Computed values

1. In2Ga3AlSbAs5 [Cm]: PBEsol avg. distance from As to its 4 NNs 2.524 angstrom, avg. distance from Sb to its 4 NNs 2.685 angstrom
2. δ-WN [P-6m2], (11-20) surface, 14.3 Å film: PBE+rVV10L electron work function 4.6 eV; vs lab value: WN (phase not stated): work function = 5 eV (capacitor top electrode material)